LiCaBr3Cl2 [#4] by HSEsol => cell volume per atom 29 Å^3/atom